Computed values

With TASK, we obtain for a C vacancy near the interface of SiO2 on 4H-SiC(11-20) (3.8 Å past interface 2 into 4H-SiC, position bonded to 4 silicon atoms) (remark: one site in one model; includes a wider rearrangement of the stack; the carrier is trapped on other atoms nearby; the same calculation in HSE06 missed its lab check) a 0/-2 trap level above the valence band edge of 4H-SiC of 2.47 eV.

With HISS, we obtain for an extra hydrogen atom in an interstitial position near the Al2O3/SiC(0001) boundary (4H polytype) (3.7 Å into the amorphous Al2O3 from interface 1, the Si face, (0001), of 4H-SiC against Al2O3, bonded to 1 O at charge +1, bonded to 2 Al at charge -1) (remark: one site in one model; its depth differs with its charge; the same calculation in HSE06 missed its lab check) a +1/-1 trap level above the valence band edge of 4H-SiC of 2.60 eV.